Simulation summary

ErZn2 (Imma) / r²SCAN / SC gap with 4f magnetism ignored 0.052 meV / λ<sub>L</sub> (no 4f moments) 54 nm / SC coherence length (4f electrons treated as nonmagnetic) 1500 nm / Sommerfeld constant γ including the electron-phonon factor (1 + λ) 4.7 mJ/(K² mol of formula units) / D(E<sub>F</sub>) including both spins 0.47 per eV per atom / ħΩ_p 4.4 eV
Pr2Ni2Sn (Immm) / r²SCAN / SC gap with 4f magnetism ignored 0.080 meV / λ<sub>L</sub> (no 4f moments) 75 nm / SC coherence length (4f electrons treated as nonmagnetic) 680 nm / Sommerfeld constant γ including the electron-phonon factor (1 + λ) 10 mJ/(K² mol of formula units) / D(E<sub>F</sub>) including both spins 0.57 per eV per atom / ħΩ_p 3.2 eV